Formula	Space group	System	Theory	Remark	Result
CuBS₂	Pca2₁	-	DFT (r2SCAN)	-	magnetic moment 0.00 μB per atom
(101) Ca₆FeN₅ surface	Pbcm	-	DFT (r2SCAN)	-	γ_surf 0.84 J/m²
Sr₂TeF₂	I4/mmm	-	DFT (r2SCAN)	-	mean atomic volume 22.8 Å³ per atom
GaSiSb	P4₁2₁2	-	r2SCANh	-	theoretical energy gap 1.61 eV
ZnBe₃Se₄	P-43m	-	hybrid DFT (HSE06)	-	theoretical direct gap Eg^dir 3.56 eV; theoretical energy gap including spin-orbit interaction 3.41 eV
Y₆C₂O₂N	C2/m	-	Meep, on r2SCAN	-	wire grid polarizer contrast ratio at 248 nm 20.1 dB; WGP transmittance at 248 nm 52 %
Ba₂SnBi₂	Immm	-	r2SCAN+rVV10	-	modulus of rigidity 19 GPa; Young's modulus 48 GPa
Sc₃Au₃Sb₄	I-43d	-	DFT (r2SCAN)	-	formation enthalpy -0.68 eV per atom
ScTiN₂	P6₃/mmc	-	DFT (r2SCAN)	-	mass density 4.84 g/cm3; E_hull (compound itself excluded from the hull) 97 meV per atom; crystal binding energy relative to isolated atoms 6.54 eV per atom; DOS(EF) 0.28 per eV per atom
Nb₂CuC MAX phase	-	-	DFT (PBEsol)	-	mean atomic volume 13.7 Å³ per atom
TiRuGe	P-62m	-	r2SCAN, for the best-conducting or the mean polarisation	above a zero of ε1 at 1.19 eV that is too damped to count	first plasmon energy Ep (best-conducting or mean polarisation) 20.66 eV
SiC2	R-3m	temperature: 900, bands: hse06, carriers: holes, doping: 19	AMSET without the carriers' screening of phonons (r2SCAN's bands fitted to HSE06's, with spin-orbit coupling)	-	AMSET-calculated hole mobility μh at 900 K 58 cm²/(V s); second-best-axis μp at 900 K computed with AMSET 49 cm²/(V s); ratio of POP to total scattering rate for holes in the pristine crystal at T = 900 K 85 %; polar optical phonon scattering rate of holes in the pure crystal at 900 K 70.6 per ps; μh (p = 10¹⁹ cm⁻³, 900 K, AMSET) 43 cm²/(V s); electrical conductivity σ computed with AMSET for 10¹⁹ cm⁻³ hole doping at 900 K 68 S/cm
Y₂ScGa₃O₉	P6₃cm	temperature: 300	Boltzmann equation in PET-MAD, on a structure that the potential relaxed and DFT didn't	-	κC/(κP + κC) at 300 K (phonon BTE, ML potential) 5.28 %; four-phonon scattering fraction for heat-carrying phonons at 300 K (BTE, MLIP) 5.5 %; phonon mean-free-path at a normalised accumulated thermal conductivity of 0.5 at 300 K (Peierls–Boltzmann equation, ML interatomic potential) 75.6 nm; κ_lat (a axis, 300 K, MLIP-BTE) 8.91 W/(m K); κL along b at 300 K (BTE, MLIP) 8.91 W/(m K); MLIP-based BTE lattice thermal conductivity along c at 300 K 13.85 W/(m K)
RbAuZn₂	R3m	spin-orbit: if heavy	the Boltzmann equation for a metal (on r2SCAN's electron-phonon coupling, with PBEsol's spin-orbit correction)	-	r2SCAN electron-phonon resistivity at 300 K, SOC-corrected where applicable 15.81 micro-ohm cm; phonon contribution to the resistivity at T = 300 K along the best-conducting axis 10.97 micro-ohm cm; maximum-to-minimum directional resistivity ratio 12.25; electronic mean free path ℓ at T = 300 K from r²SCAN, with any spin–orbit coupling correction included 11.8 nm; τ_Drude (300 K, r2SCAN, SOC-corrected where applicable) 11.2 fs; r2SCAN resistivity of a square wire of width 8 nm at 300 K, including any spin-orbit correction 20.6 micro-ohm cm
Zr4AsN4Br2	R-3m	-	r2SCAN+rVV10	-	theoretical energy gap 0.00 eV
Al₂SnSe	I-42d	-	DFT (r2SCAN)	-	mean atomic volume 26.9 Å³ per atom
Ra3Ba4AcCoHf7O24	P3	-	DFT (r2SCAN)	-	magnetic moment 0.00 μB per atom
POF₃	R3m	-	HSE06+D3	-	formation enthalpy -2.56 eV per atom
K₂TiOS₂	P2₁/c	-	r2SCAN+rVV10	-	magnetic moment 0.00 μB per atom
Ag₂HgAsP	Cmc2₁	-	DFT (r2SCAN)	-	formation enthalpy 0.04 eV per atom
Mg₃Sb₂Se₆	C2/m	-	DFT (r2SCAN)	-	magnetic moment 0.00 μB per atom
IrGaSi	Aea2	-	DFT (r2SCAN)	-	formation enthalpy -0.58 eV per atom
YGe4	Cmmm	-	DFT (r2SCAN)	-	compression modulus 80 GPa
(10-10) WMoB₈ surface	P-6m2	-	DFT (r2SCAN)	-	γ_surf 2.92 J/m²